hydroxylated α-Al2O3(0001) surface with 15.3 bridging OH groups per nm², surface O atom (bonded to H and 2 Al, and to Ti of the adsorbate; level with the adsorbate-free surface's top heavy atom) beside the adsorbed product of the step O-H* + O-TiCl3* → (O)2TiCl2* + HCl (earlier: TiCl4 binds at O-H and loses Cl as HCl), coverage = 0.73/nm2 by r2SCAN on r2SCAN+rVV10 geometries (remark: the product may have lower forms) => Bader charge of O (ground state) -1.46 e, Bader charge of O (with the core hole, counting its charge) -0.92 e
monoclinic HfO2, Sr_Hf–N_O complex, charge +3, on the O site with 3 Hf at 2.04 to 2.14 Å, atom: O with 1 N at 1.27 Å, 2 Hf at 2.24 to 2.63 Å and 1 Sr at 2.40 Å, 1.3 Å from the defect by r2SCAN => Bader charge of O (ground state) -0.72 e, change in the Bader charge of O (from the perfect crystal) 0.57 e
α-cristobalite SiO2(101) with 4.9 single silanols per nm², O atom (in C7H17HfN2O2; bonded to C and Hf; one of 2 alike) of the adsorbed product of the step O-Hf(NEtMe)3* + HCOOH → O-Hf(NEtMe)2(O2CH)* + HNEtMe (earlier: Hf(NEtMe)4 binds at O-H and loses NEtMe as HNEtMe), coverage 0.61 per nm² by r2SCAN on r2SCAN+rVV10 geometries (remark: the product may have lower forms; less sure, as electrons probably drifted into a level that the hole pulls down) => Bader charge of O (with the core hole, counting its charge) -0.70 e, adsorbate's gain of Bader electrons with the core hole (which overstates the charge transfer) 0.13
m-ZrO2, Nb_Zr–Cl_O complex, net charge -2, at the O lattice position having 3 Zr atoms 2.05 to 2.16 Å away by r2SCAN => Bader charge of O (mean over 2 atoms 2.1 Å from the defect's centre) -1.26 e, Bader charge of O (one atom 2.5 Å from the defect's centre) -1.36 e, Bader charge of O (one atom 2.6 Å from the defect's centre) -1.31 e, Bader charge of O (one atom 2.8 Å from the defect's centre) -1.36 e, Bader charge of Zr (one atom 2.9 Å from the defect's centre) 2.60 e, Bader charge of O (one atom 3.3 Å from the defect's centre) -1.36 e